Compound	Symmetry	Theory	Electron band mass [m0]
ordered Cd<sub>0.25</sub>Mg<sub>0.125</sub>Zn<sub>0.625</sub>Te	Cm, #8	mTASK	0.16